With PBEsol, we obtain for C2 Si1 Ti1 [P3m1] a shear modulus (VRH average) of 80.56 GPa, an isotropic Young's modulus in the Voigt–Reuss–Hill (VRH) scheme of 211.9 GPa, an elastic tensor component C11 of 345.2 GPa, an elastic tensor component C12 of 112.7 GPa and an elastic tensor component C13 of 111.6 GPa.
With PBE, we obtain for Cu2SiO3 [Cmc21] a shear modulus (VRH average) of 17.03 GPa and an isotropic Young's modulus in the Voigt–Reuss–Hill (VRH) scheme of 46.31 GPa.
Calculations on Ti5NbO10 [Amm2] with MACE-MPA-0 (machine-learned potential) yield a shear modulus (VRH average) of 32.71 GPa and an isotropic Young's modulus in the Voigt–Reuss–Hill (VRH) scheme of 91.09 GPa.
With MACE-MPA-0 (machine-learned potential), we obtain for Ag5 Cu1 Sn2 [Pm] a shear modulus (VRH average) of 17.99 GPa and an isotropic Young's modulus in the Voigt–Reuss–Hill (VRH) scheme of 49.63 GPa.
With PBEsol, we obtain for CdZnTe2 [P3m1] a shear modulus (VRH average) of 17.50 GPa, an isotropic Young's modulus in the Voigt–Reuss–Hill (VRH) scheme of 46.42 GPa, an elastic tensor component C11 of 67.42 GPa, an elastic tensor component C12 of 33.88 GPa and an elastic tensor component C13 of 28.30 GPa.
Calculations on Ge1 Ru8 Si7 [Cm] with MACE-MPA-0 (machine-learned potential) yield a shear modulus (VRH average) of 112.0 GPa, an isotropic Young's modulus in the Voigt–Reuss–Hill (VRH) scheme of 282.8 GPa, a Poisson's ratio (Voigt–Reuss–Hill average) of 0.262, a polycrystalline longitudinal sound velocity of 6.589 km/s, a polycrystalline transverse sound velocity of 3.742 km/s and a Debye temperature ΘD from the average sound velocity of 514.1 K.
With GFN1-xTB (tight binding), we obtain for Ga3Al3As5Sb [P3m1] a shear modulus (VRH average) of 23.30 GPa, an isotropic Young's modulus in the Voigt–Reuss–Hill (VRH) scheme of 61.97 GPa, an elastic tensor component C11 of 95.03 GPa, an elastic tensor component C12 of 50.56 GPa, an elastic tensor component C13 of 36.40 GPa and an elastic tensor component C33 of 109.1 GPa.
With PET-OMat-S (machine-learned potential), we obtain for Al1 Ga1 In1 P3 [P3m1] (with the lattice vectors of InGaAlAs3) a shear modulus (VRH average) of 36.31 GPa, an isotropic Young's modulus in the Voigt–Reuss–Hill (VRH) scheme of 82.64 GPa, an elastic tensor component C11 of 89.65 GPa, an elastic tensor component C12 of 14.37 GPa, an elastic tensor component C13 of 9.08 GPa and an elastic tensor component C33 of 98.09 GPa.